| crystal | space group | method | E_f [eV/atom] |
|---|---|---|---|
| ordered Hg0.25Zn0.75S0.25Te0.75 | P3m1, no. 156 | DFT-LDA | -0.28 |
| SrB2C2 | I4/mcm, no. 140 | PBEsol+D3 | -0.32 |